transition-state theory on rev-vdW-DF2//r2SCAN+rVV10 predicts that RuO4 adsorbed on a full inhibitor layer of benzotriazole (bound by benzotriazole + OH* → C6H4N3* + H2O; 2.1 per nm²) on amorphous SiO2 with 4.1 OH per nm² (1.45 nm² cell) (remark: not checked against measurements; one patch of a glass that a learned potential made; the slab has a lower form; with estimated vibrations) has a molecular desorption activation energy from the local Arrhenius slope at 250 °C of 0.39 eV, a base-10 logarithm of the rate constant for desorption of the intact molecule in s⁻¹ at 150 °C of 10.7, a base-10 logarithm of the rate constant for desorption of the intact molecule in s⁻¹ at 250 °C of 11.6 and a base-10 logarithm of the rate constant for desorption of the intact molecule in s⁻¹ at 350 °C of 12.2.
transition-state theory on r2SCAN+rVV10 gives (cyclopentadienyl)tris(dimethylamido)hafnium adsorbed on a full inhibitor layer of pivalic acid (bound by tBuCOOH + NH2* → C5H9O2* + NH3; 3.4 per nm²), less one molecule per cell, on a-Si₃N₄ with 4.3 NH₂/nm² and 4.3 NH/nm² (in-plane cell area 1.16 nm²) (remark: not checked against measurements; one patch of a glass that a learned potential made; the slab has a lower form; with estimated vibrations) a molecular desorption activation energy from the local Arrhenius slope at 250 °C of 0.71 eV, a log10(A_des / s⁻¹) for molecular desorption at 250 °C of 19.1, a base-10 logarithm of the rate constant for desorption of the intact molecule in s⁻¹ at 150 °C of 10.7 and a base-10 logarithm of the rate constant for desorption of the intact molecule in s⁻¹ at 250 °C of 12.3.